Simulation summary

Compound	Case	Theory	Remark	Result
the reaction Ir(acac)(CO)2(g) → Ir(s) + CH3C(O)CHCCH2(g) + 1/2 CO2(g) + 3/2 CO(g) + 1/2 H2O(g)	acac: acetylacetonate	RPBE//rev-vdW-DF2	this method missed its lab check, putting depositions too far uphill	electronic energy change of the reaction, ΔE 2.47 eV; thermodynamic driving force as ΔG of reaction at 200 °C, each gas at 1 bar 0.36 eV; thermodynamic driving force as ΔG of reaction at 300 °C, each gas at 1 bar -0.03 eV; thermodynamic driving force as ΔG of reaction at 400 °C, each gas at 1 bar -0.43 eV
AlBrCl2 on Al-terminated Al3Ti(110)	-	detailed balance with unit sticking on RPBE//rev-vdW-DF2	the same calculation in rev-vdW-DF2 missed its lab check on binding energies	log10(kd/s⁻¹) for desorption at 200 °C 4.7; log10(kd/s⁻¹) for desorption at 300 °C 6.8; log10(kd/s⁻¹) for desorption at 400 °C 8.2
SiCl2N(CH3)2(ads) → SiClN(CH3)2(ads) + Cl(ads) on Si-terminated tetragonal MoSi2(112)	-	RPBE//rev-vdW-DF2	not checked against measurements	ΔEr (each adsorbed species calculated separately) -0.30 eV
Co/Si-terminated CoSi(100) with adsorbed CH2CHCHC	-	rev-vdW-DF2	this method missed its lab check	ΔE_form (ref. CH4(g) and H2(g)) 4.24 eV
monoclinic Hf0.5Zr0.5O2, space group P21/c, with Ti substituted on 9.38% of the cation sublattice	zero pressure, one Zr15Hf14Ti3O64 SQS	r2SCAN	not checked against measurements	ΔE relative to the polar Pca2_1 phase -56.0 meV per formula unit
amorphous InGaZnO4 generated with a cooling rate of 3 K/ps	O atom (bonded to 1 Ga and 3 Zn; 3.62 Å from the defect) at an O vacancy (charge 0; the missing O was bonded to 3 In and 1 Zn; nearest metals Zn at 1.7 Å, In at 1.8 Å, In at 2.6 Å, In at 3.1 Å and In at 3.3 Å)	LAK on r²SCAN geometries	such values missed their lab check; a learned potential made the glass; the sign means little, as η is near 1	nuclear quadrupole coupling constant C_Q of ¹⁷O 2.64 MHz
180° domain wall on the (10-10) plane in wurtzite AlP	IDB* in the zigzag configuration	r²SCAN+rVV10	-	mean bond distance around Al atoms in the domain interior 2.369 Å; mean Al bond length at the domain wall 2.362 Å; Al mean bond length (moving domain wall, transition state) 2.346 Å
amorphous Al2O3 with 7.2 F atoms/nm²	N atom (bonded to N and O) of intact adsorbed N2O, areal coverage of 0.90 per square nanometer	HSE06 ΔSCF on r²SCAN+rVV10 geometries	its lab check passed, but had no case like this; one small patch, and a learned potential made the glass; the surface is metastable, as it has a lower form; less sure, as electrons probably drifted into a level that the hole pulls down	N 1s core ionization energy (relative to the vacuum level of the surface with no adsorbate, calibrated using one experimental peak) 413.23 eV
a C dangling bond (backed by three Si) near the interface of SiO2 on the polar faces of 4H-SiC (model 3)	0.8 Å into the 4H-SiC from interface 2, the C face, (000-1), of 4H-SiC against SiO2, total charge 0, reaction: C• + H2 → C-H + H	RPBE + transition-state theory with a kT/h prefactor	one path at one site in one model; the same calculation in HSE06 missed its lab check	base-10 logarithm of the zero-point-corrected forward rate in s⁻¹ at 125 °C 6.4; base-10 logarithm of the zero-point-corrected forward rate in s⁻¹ at 400 °C 9.3; log10 of the ZPE-corrected reverse rate constant in s⁻¹ at 125 °C 8.7; log10 of the ZPE-corrected reverse rate constant in s⁻¹ at 400 °C 10.6
B2* → 2 B* on Mo(110)	-	r²SCAN+rVV10//rev-vdW-DF2	the same calculation in rev-vdW-DF2 missed its lab check; the saddle has no imaginary mode on a rigid slab	activation barrier relative to the adsorbed reactant 0.47 eV
(-111)-oriented monoclinic HfO2 after surface hydroxylation (2.3 × 10¹⁴ terminal and 2.3 × 10¹⁴ bridging OH groups/cm²)	Hf atom (in C6H17HfN2O; bonded to 2 N and O, and to 2 O of the surface) of the adsorbed product of the step O-Hf(NEtMe)3* + H2O → O-Hf(NEtMe)2(OH)* + HNEtMe (earlier: Hf(NEtMe)4 binds at O-H and loses NEtMe as HNEtMe), areal coverage of 0.76 per square nanometer	PBEsol ΔSCF on r²SCAN+rVV10 geometries	not checked against measurements; the product may have lower forms; less sure for a transition metal in a compound	Hf 4f7/2 binding energy minus that of Hf coordinated to 4 N in gas-phase TEMAHf 0.63 eV
the reaction WO2F2* → WOF2* + O* on Si-terminated tetragonal WSi2(112)	-	harmonic transition-state theory on optB88-vdW//rev-vdW-DF2	the same calculation in rev-vdW-DF2 missed its lab check on barriers; the surface itself rearranges	log10(k_rev/s⁻¹) at 300 °C, per site at unit coverages 9.9
Ta replacing Cu at the (101)[010] STGB in θ-CuAl2	Γ = 1/0.92 atoms/nm²	r2SCAN	not checked against measurements; a lower structure of the clean boundary exists	Rice-Wang strengthening energy per solute atom (positive = strengthening, negative = embrittling), solute in its most stable site on either fracture surface -0.01 eV; ΔW_sep per unit area with the solute on its preferred fracture surface, at the most stable site 0.00 J/m2; free-surface segregation energy ΔE_seg^FS in CuAl2, relative to the solute on a substitutional bulk site, for the most stable site on either fracture surface (negative = segregation favored) -0.73 eV
reaction [Mn(H2O)6]³⁺ + NH3 ⇌ [Mn(NH3)(H2O)5]³⁺ + H2O in aqueous solution	-	r²SCAN-D4/SMD//B3LYP-D4 with no outer waters	the same calculation in ωB97M-V/SMD missed its lab check; the method's mean absolute error on like measurements is 8.8 log units	log K for binding at 25 °C 11.4
H-decorated O vacancy near the interface of amorphous SiO2 on amorphous InGaZnO4 (interface model 2)	distance from interface 1 into the amorphous SiO2: 1.7 Å	HSE06	one site in one model; includes a wider rearrangement of the stack; the passivant doesn't stay bonded at the defect; an unsure charge correction; not checked against measurements	dissociation energy for release of a free H atom, EF = E_VBM of a-InGaZnO4 6.01 eV; detachment energy of hydrogen as a free atom when the Fermi level lies at midgap of amorphous InGaZnO4 4.70 eV
the aqueous cleavage of the Si-O bond of SiF3-OSi(OH)3 (a cluster model of SiO2) by H3PO4	3 further explicit waters, etchant at 1 mol/L, associative path	ωB97M-V/SMD//B3LYP-D4	this method missed its lab check	Gibbs free energy of the fourth transition state (H transfer) relative to the separated reactants at 25 °C 40.2 kJ mol⁻¹; G(INT4, adduct) − G(separated reactants) at 25 °C 36.3 kJ mol⁻¹; Gibbs free energy of the fifth transition state (Si–O bond cleavage) relative to the separated reactants at 25 °C 40.8 kJ mol⁻¹; G_rel of the product complex (25 °C, reference: infinitely separated reactants) 16.1 kJ mol⁻¹